According to r²SCAN, CaEuLi$_{4}$Pb$_{2}$ [P4/mmm] has a formation energy of -0.51 eV per atom.

At the r²SCAN level, Cu$_{4}$NaSb$_{2}$ [R$\bar{3}$m] shows a formation energy of -0.12 eV per atom.

According to r²SCAN, CaBe2Ge2-type As$_{2}$BaPt$_{2}$ has a formation energy of -0.84 eV per atom.

According to r2SCAN+D4, F$_{2}$H$_{6}$N$_{2}$P$_{2}$ [Pc] has a formation energy of -0.74 eV per atom.

According to r²SCAN, Be$_{2}$Os$_{3}$SiTa$_{3}$ [P$\bar{6}$2m] has a formation energy of -0.58 eV per atom.

According to PBE, potassium borofluoride [F$\bar{4}$3m] has a formation energy of -2.97 eV per atom. Experimentally, KBF4 (Pnma) has a formation enthalpy of -1881.5 kJ/mol (298 K).

At the r²SCAN level, Cs$_{4}$Na$_{2}$Pb$_{7}$Tl$_{2}$ [P1] shows a formation energy of -0.30 eV per atom.

At the r2SCAN+U level, NiO$_{4}$Sb [P2/c] shows a formation energy of -1.30 eV per atom.

According to HSE06, bismuth orthotantalate [P2$_{1}$2$_{1}$2] has a formation energy of -2.11 eV per atom.

At the PBE level, BO$_{5}$YZr [C2/c] shows a formation energy of -3.06 eV per atom.

According to r²SCAN, K$_{2}$N$_{2}$O$_{8}$Ti$_{5}$ [C2/m] has a formation energy of -2.76 eV per atom.

At the r2SCAN+D4 level, Cl$_{6}$O$_{4}$S$_{5}$ [C2] shows a formation energy of -0.49 eV per atom.

According to r2SCAN+D4, CdGe$_{2}$I$_{6}$ [Pm] has a formation energy of -0.39 eV per atom.

According to r2SCANh, AlCd$_{2}$N$_{4}$P [P$\bar{4}$2m] has a formation energy of -0.47 eV per atom.

At the r2SCAN+rVV10 level, Br$_{3}$RbRu [Pm$\bar{3}$m] (no spin) shows a formation energy of -0.74 eV per atom.

According to r²SCAN, B$_{3}$Co$_{7}$Y$_{2}$ [P6/mmm] has a formation energy of -0.31 eV per atom.

According to r²SCAN, CsTcO4 [Pnma] has a formation energy of -1.86 eV per atom.

According to r2SCAN+U, O$_{5}$Sr$_{3}$V [P4/mmm] has a formation energy of -3.00 eV per atom.

At the r²SCAN level, RuSi$_{2}$ [Fm$\bar{3}$m] shows a formation energy of -0.23 eV per atom. When RuSi2 (phase not stated) is measured, the formation enthalpy is -16 kcal/mol (298 K).

At the r²SCAN level, EuIr4Ge2 [Cmmm] shows a formation energy of -0.43 eV per atom.

According to r²SCAN, CuMn2S3 [Cc] has a formation energy of -0.81 eV per atom.

According to r²SCAN, NaSrSb [Pnma] has a formation energy of -1.03 eV per atom.

At the r2SCAN+rVV10 level, lead selenohypodiphosphate [P$\bar{3}$1c] shows a formation energy of -0.35 eV per atom.

According to r²SCAN, Fe$_{2}$KN$_{2}$ [I4/mmm] has a formation energy of -0.15 eV per atom.